Computed values

When a C atom (in C5H5; bonded to H and 2 C, and to Ti of the surface; one of 2 alike) of reacted NiCp2 (split into C5H5Ni (on N) and C5H5 (on Ti)) on pristine TiN (100) facet (adsorbed at a surface density of 0.86 × 10¹⁴ per cm²) is calculated with r2SCAN ΔSCF on r2SCAN+rVV10 geometries (remark: its lab check passed, but had no case like this; other products may be lower), the C 1s binding energy (referenced to the Fermi level, calibrated to one measured line) is 284.10 eV.
When a C atom (bonded to 3 C and Hf; one of 2 alike) of intact adsorbed Hf(MeCp)2Me(OMe) on pristine Mo(110) (adsorbed at a surface density of 0.65 × 10¹⁴ per cm²) is calculated with r2SCAN ΔSCF on r2SCAN+rVV10 geometries (remark: its lab check passed, but had no case like this; partly dissociated, with a bond stretched by over 18%; at best metastable, as a reacted form is lower), the C 1s binding energy (referenced to the Fermi level, calibrated to one measured line) is 285.07 eV.
We ran RPBE ΔSCF on r2SCAN+rVV10 geometries on a C atom (in C16H41HfN4, which has no bond to the surface; bonded to 2 H, N and C; C-N 1.50 Å, C-C 1.52 Å; one of 3 alike) of reacted Hf(NEt2)4 (turned into C16H41HfN4 (with H from the slab, with no bond to the surface)) on Ru(0001), with a full layer of H in fcc hollows (coverage 0.63 per nm²) (remark: its lab check passed, but had no case like this; other products may be lower; the hole is probably overscreened in this small cell) and found that its C 1s binding energy (referenced to the Fermi level, calibrated to one measured line) is 286.96 eV.
When a C atom (in C5H12AlO; bonded to 3 H and C, and to Ta of the surface) of reacted AlMe2(OiPr) (split into C5H12AlO (on Ta) and H (on Ta)) on pristine Ta(110) (adsorbed at a surface density of 0.81 × 10¹⁴ per cm²) is calculated with RPBE ΔSCF on r2SCAN+rVV10 geometries (remark: its lab check passed, but had no case like this; other products may be lower), the C 1s binding energy (referenced to the Fermi level, calibrated to one measured line) is 284.70 eV.
We ran HSE06 ΔSCF on r2SCAN+rVV10 geometries on a C atom (in C4H10Ga; bonded to 3 H and C; one of 2 alike) of reacted GaEt3 (split into C4H10ClGa (with Cl from the slab, on Cl) and C2H5 (on Ge)) on Cl:Si0.5Ge0.5(100)-(2×1) with both atoms of every dimer singly Cl-terminated (adsorbed at a surface density of 0.82 × 10¹⁴ per cm²) (remark: its lab check passed, but had no case like this; one random arrangement of the alloy; other products may be lower) and found that its binding energy E_b of the carbon 1s level with respect to the vacuum level of the surface without adsorbates (calibrated to one measured line) is 290.08 eV.
We ran PBEsol ΔSCF on r2SCAN+rVV10 geometries on a C atom (bonded to H and 2 C, and to Ru of the surface; one of 3 alike) of intact adsorbed Pt(MeCp)Me3 on pristine RuAl (110) facet (adsorbed at a surface density of 1.00 × 10¹⁴ per cm²) (remark: its lab check passed, but had no case like this; partly dissociated, with a bond stretched by over 18%; at best metastable, as a reacted form is lower) and found that its C 1s binding energy (referenced to the Fermi level, calibrated to one measured line) is 283.98 eV.
When a C atom (bonded to 2 H, N and C; C-N 1.46 Å, C-C 1.53 Å; one of 2 alike) of intact adsorbed Zr(NEtMe)4 on bare Si(100), with buckled dimers (p(2×2)) (coverage 0.42 per nm²) is calculated with PBEsol ΔSCF on r2SCAN+rVV10 geometries (remark: its lab check passed, but had no case like this; partly dissociated, with a bond stretched by over 18%), the binding energy E_b of the carbon 1s level with respect to the vacuum level of the surface without adsorbates (calibrated to one measured line) is 290.59 eV.
When a surface C atom (bonded to 3 H, and to N of the adsorbate; 2.1 Å above the adsorbate-free surface's top heavy atom) beside reacted SiMe3(NMe2) (split into C3H9Si (on O) and C3H9N (with CH3 from the slab, with no bond to the surface)) on (101) surface of α-cristobalite SiO2 with OCH3 at a coverage of 4.9 nm⁻² (adsorbed at a surface density of 0.61 × 10¹⁴ per cm²) is calculated with PBEsol ΔSCF on r2SCAN+rVV10 geometries (remark: its lab check passed, but had no case like this; other products may be lower), the binding energy E_b of the carbon 1s level with respect to the vacuum level of the surface without adsorbates (calibrated to one measured line) is 290.31 eV.
We ran RPBE ΔSCF on r2SCAN+rVV10 geometries on a C atom (bonded to 3 H and C; one of 2 alike) of intact adsorbed SiMe3(NEt2) on bare W(110) (coverage 0.88 per nm²) (remark: its lab check passed, but had no case like this; the hole is probably overscreened in this small cell; a charge-transfer final state, so the main line may lie higher) and found that its C 1s binding energy (referenced to the Fermi level, calibrated to one measured line) is 285.48 eV.
We ran r2SCAN ΔSCF on r2SCAN+rVV10 geometries on a C atom (bonded to H, O and 2 C) of intact adsorbed iPrOH on bare In0.5Ga0.5As(110) (coverage 0.69 per nm²) (remark: its lab check passed, but had no case like this; the alloy is an ordered stand-in) and found that its binding energy E_b of the carbon 1s level with respect to the vacuum level of the surface without adsorbates (calibrated to one measured line) is 291.86 eV.
When a C atom (bonded to 2 O, and to N of the surface) of intact adsorbed CO2 on pristine GaN (10-10) facet (adsorbed at a surface density of 1.01 × 10¹⁴ per cm²) is calculated with HSE06 ΔSCF on r2SCAN+rVV10 geometries (remark: its lab check passed, but had no case like this; less sure, as electrons probably drifted into a level that the hole pulls down), the binding energy E_b of the carbon 1s level with respect to the vacuum level of the surface without adsorbates (calibrated to one measured line) is 293.98 eV.
When a C atom (bonded to 3 H and N; one of 2 alike) of intact adsorbed SiH3(NMe2) on clean CoSi2(111) surface with Si–Co–Si trilayer termination (adsorbed at a surface density of 0.91 × 10¹⁴ per cm²) is calculated with PBEsol ΔSCF on r2SCAN+rVV10 geometries (remark: its lab check passed, but had no case like this; at best metastable, as a reacted form is lower), the C 1s binding energy (referenced to the Fermi level, calibrated to one measured line) is 285.74 eV.
We ran HSE06 ΔSCF on r2SCAN+rVV10 geometries on a C atom (in C4H10N; bonded to 3 H and C; one of 2 alike) of the adsorbed product of the step SiH2(NEt2)2 → SiH2(NEt2)* + NEt2* on bare Ge(100), with buckled dimers (p(2×2)) (coverage 0.78 per nm²) (remark: its lab check passed, but had no case like this; the product may have lower forms) and found that its binding energy E_b of the carbon 1s level with respect to the vacuum level of the surface without adsorbates (calibrated to one measured line) is 289.59 eV.
We ran HSE06 ΔSCF on r2SCAN+rVV10 geometries on a C atom (bonded to H and 2 N; C-N 1.33 to 1.34 Å) of intact adsorbed 1,2,4-triazole on hydroxylated m-ZrO2(-111) slab with 4.5 bridge-bonded OH per nm² of surface (adsorbed at a surface density of 0.75 × 10¹⁴ per cm²) (remark: its lab check passed, but had no case like this) and found that its binding energy E_b of the carbon 1s level with respect to the vacuum level of the surface without adsorbates (calibrated to one measured line) is 291.92 eV.
We ran RPBE ΔSCF on r2SCAN+rVV10 geometries on a C atom (bonded to 2 H, N and C; one of 2 alike) of intact adsorbed trimethyl(pyrrolidino)silane on bare Cu(111) (coverage 0.67 per nm²) (remark: its lab check passed, but had no case like this) and found that its C 1s binding energy (referenced to the Fermi level, calibrated to one measured line) is 285.42 eV.
We ran PBEsol ΔSCF on r2SCAN+rVV10 geometries on a C atom (in C2H5Zn; bonded to 2 H, C and Zn) of the adsorbed product of the step O-H* + ZnEt2 → O-ZnEt* + C2H6 on am-Al2O3 with a surface OH concentration of 7.2 per nm² (adsorbed at a surface density of 0.90 × 10¹⁴ per cm²) (remark: its lab check passed, but had no case like this; one small patch, and a learned potential made the glass; the surface is metastable, as it has a lower form; the product may have lower forms) and found that its binding energy E_b of the carbon 1s level with respect to the vacuum level of the surface without adsorbates (calibrated to one measured line) is 289.48 eV.
When a C atom (bonded to O and 2 C; one of 2 alike) of intact adsorbed acetylacetone (enol) on aminated monoclinic HfO2(001), with 3.8 bridging NH2 and 3.8 bridging OH per nm² (coverage 0.95 per nm²) is calculated with HSE06 ΔSCF on r2SCAN+rVV10 geometries (remark: its lab check passed, but had no case like this; the surface is metastable, as it has a lower form; at best metastable, as a reacted form is lower; less sure, as electrons probably drifted into a level that the hole pulls down), the binding energy E_b of the carbon 1s level with respect to the vacuum level of the surface without adsorbates (calibrated to one measured line) is 292.51 eV.
We ran r2SCAN ΔSCF on r2SCAN+rVV10 geometries on a C atom (bonded to O and Mo, and to 2 Si and Ti of the surface; one of 2 alike) of intact adsorbed Mo(CO)6 on bare C54-TiSi2(001) (coverage 0.64 per nm²) (remark: its lab check passed, but had no case like this; the thin slab distorts; the surface is metastable, as it has a lower form; at best metastable, as a reacted form is lower) and found that its C 1s binding energy (referenced to the Fermi level, calibrated to one measured line) is 284.16 eV.
When a C atom (bonded to 3 H and C; 1.6 Å above the adsorbate-free surface's top heavy atom) of intact adsorbed AlEt3 on β-phase Si3N4(0001) with F and NH densities of 6.0 and 6.0 per nm² (adsorbed at a surface density of 0.67 × 10¹⁴ per cm²) is calculated with r2SCAN ΔSCF on r2SCAN+rVV10 geometries (remark: its lab check passed, but had no case like this; at best metastable, as a reacted form is lower), the binding energy E_b of the carbon 1s level with respect to the vacuum level of the surface without adsorbates (calibrated to one measured line) is 289.37 eV.
We ran r2SCAN ΔSCF on r2SCAN+rVV10 geometries on a C atom (in C9H24N3Zr; bonded to 2 H, N and C; one of 3 alike) of the adsorbed product of the step O-H* + Zr(NEtMe)4 → O-Zr(NEtMe)3* + HNEtMe on hydroxylated (0001) slab of hexagonal La2O3 (OH coverage: 10.0 nm⁻²) (adsorbed at a surface density of 0.83 × 10¹⁴ per cm²) (remark: its lab check passed, but had no case like this; one of several forms of this termination; the surface is metastable, as it has a lower form; the product may have lower forms; a little less sure, as it converged slowly) and found that its binding energy E_b of the carbon 1s level with respect to the vacuum level of the surface without adsorbates (calibrated to one measured line) is 289.43 eV.
When a C atom (in C2H6AlO; bonded to 2 H, C and Al) of the adsorbed product of the step O-AlEt2* + H2O → O-AlEt(OH)* + C2H6 (earlier: AlEt3 monomer binds at O-H and loses Et as C2H6) on am-InGaZnO4 with a surface OH concentration of 6.9 per nm² (adsorbed at a surface density of 0.86 × 10¹⁴ per cm²) is calculated with PBEsol ΔSCF on r2SCAN+rVV10 geometries (remark: its lab check passed, but had no case like this; one small patch, and a learned potential made the glass; the surface is metastable, as it has a lower form; the product may have lower forms), the binding energy E_b of the carbon 1s level with respect to the vacuum level of the surface without adsorbates (calibrated to one measured line) is 287.96 eV.
We ran HSE06 ΔSCF on r2SCAN+rVV10 geometries on a C atom (bonded to 3 H and C; one of 2 alike) of intact adsorbed acetone on amorphous Si2N2O with 1.7 NH2, 3.4 OH and 3.4 NH per nm² (coverage 0.85 per nm²) (remark: its lab check passed, but had no case like this; one small patch, and a learned potential made the glass; the surface is metastable, as it has a lower form) and found that its binding energy E_b of the carbon 1s level with respect to the vacuum level of the surface without adsorbates (calibrated to one measured line) is 289.95 eV.
We ran PBEsol ΔSCF on r2SCAN+rVV10 geometries on a C atom (bonded to 3 H and N; one of 8 alike) of intact adsorbed Hf(NMe2)4 on pristine Pt(111) (adsorbed at a surface density of 0.94 × 10¹⁴ per cm²) (remark: its lab check passed, but had no case like this) and found that its C 1s binding energy (referenced to the Fermi level, calibrated to one measured line) is 284.55 eV.
When a C atom (in C4H10GaO3; bonded to 2 H, C and Ga; C-C 1.54 Å, C-Ga 1.97 Å) of the adsorbed product of the step O-GaEt2* + O3 → O-GaEt(CH2CH2-OOOH)* (earlier: GaEt3 binds at O-H and loses Et as C2H6) on OH-terminated β-Ga2O3(010) with 5.8 terminal and 5.8 bridging hydroxyls per nm² (adsorbed at a surface density of 0.73 × 10¹⁴ per cm²) is calculated with r2SCAN ΔSCF on r2SCAN+rVV10 geometries (remark: its lab check passed, but had no case like this; the product may have lower forms), the binding energy E_b of the carbon 1s level with respect to the vacuum level of the surface without adsorbates (calibrated to one measured line) is 288.54 eV.
We ran PBEsol ΔSCF on r2SCAN+rVV10 geometries on a C atom (in C2H5; bonded to 2 H and C, and to Pd of the surface; one of 2 alike) of reacted GaEt3 (split into C2H5Ga (on Pd) and 2 × C2H5 (on Pd)) on bare Pd(111) (coverage 0.95 per nm²) (remark: its lab check passed, but had no case like this; other products may be lower) and found that its C 1s binding energy (referenced to the Fermi level, calibrated to one measured line) is 283.27 eV.
We ran PBEsol ΔSCF on r2SCAN+rVV10 geometries on a C atom (in C9H17HfN2; bonded to 3 H and N; 2.7 Å above the adsorbate-free surface's top heavy atom; one of 2 alike) of reacted HfCp(NMe2)3 (split into C9H17HfN2 (on Al and N) and C2H6N (on Al)) on pristine AlN (10-10) facet (adsorbed at a surface density of 0.59 × 10¹⁴ per cm²) (remark: its lab check passed, but had no case like this; other products may be lower) and found that its binding energy E_b of the carbon 1s level with respect to the vacuum level of the surface without adsorbates (calibrated to one measured line) is 290.35 eV.
We ran PBEsol ΔSCF on r2SCAN+rVV10 geometries on a C atom (bonded to O and Mo, and to O and 2 Cu of the surface) of intact adsorbed Mo(CO)6 on pristine Cu2O (111) facet (adsorbed at a surface density of 0.81 × 10¹⁴ per cm²) (remark: its lab check passed, but had no case like this; another termination may be more stable; the surface is metastable, as it has a lower form; partly dissociated, with a bond stretched by over 18%; includes a rearrangement of the slab; a bond of the surface opens; less sure, as electrons probably drifted into a level that the hole pulls down) and found that its binding energy E_b of the carbon 1s level with respect to the vacuum level of the surface without adsorbates (calibrated to one measured line) is 292.37 eV.
When a C atom (in C9H17HfN2; bonded to 3 H and N; C-N 1.41 Å) of reacted HfCp(NMe2)3 (split into C9H17HfN2 (on O) and C2H6N (on Sn)) on bare rutile SnO2(110) (coverage 0.78 per nm²) is calculated with r2SCAN ΔSCF on r2SCAN+rVV10 geometries (remark: its lab check passed, but had no case like this; other products may be lower), the binding energy E_b of the carbon 1s level with respect to the vacuum level of the surface without adsorbates (calibrated to one measured line) is 291.95 eV.
When a C atom (in C9H21O3Ti; bonded to H, O and 2 C; C-O 1.42 Å, C-C 1.52 Å) of the adsorbed product of the step Ti(OiPr)4 → Ti(OiPr)3* + OiPr* on bare wurtzite ZnO(10-10) (coverage 0.75 per nm²) is calculated with PBEsol ΔSCF on r2SCAN+rVV10 geometries (remark: its lab check passed, but had no case like this; the product may have lower forms), the binding energy E_b of the carbon 1s level with respect to the vacuum level of the surface without adsorbates (calibrated to one measured line) is 292.35 eV.
We ran RPBE ΔSCF on r2SCAN+rVV10 geometries on a C atom (bonded to H, 2 C and Hf; one of 5 alike) of intact adsorbed HfCp(NMe2)3 on pristine Al(111) (adsorbed at a surface density of 0.91 × 10¹⁴ per cm²) (remark: its lab check passed, but had no case like this; the hole is probably overscreened in this small cell; a charge-transfer final state, so the main line may lie higher) and found that its C 1s binding energy (referenced to the Fermi level, calibrated to one measured line) is 285.65 eV.
When a C atom (bonded to H and 2 C; C-C 1.38 to 1.43 Å) of intact adsorbed Pt(MeCp)Me3 on pristine GaAs (110) facet (adsorbed at a surface density of 0.74 × 10¹⁴ per cm²) is calculated with PBEsol ΔSCF on r2SCAN+rVV10 geometries (remark: its lab check passed, but had no case like this; partly dissociated, with a bond stretched by over 18%), the binding energy E_b of the carbon 1s level with respect to the vacuum level of the surface without adsorbates (calibrated to one measured line) is 289.06 eV.
We ran HSE06 ΔSCF on r2SCAN+rVV10 geometries on a C atom (bonded to 2 H, C and S) of intact adsorbed BuSH on bare anatase TiO2(101) (coverage 0.86 per nm²) (remark: its lab check passed, but had no case like this) and found that its binding energy E_b of the carbon 1s level with respect to the vacuum level of the surface without adsorbates (calibrated to one measured line) is 290.98 eV.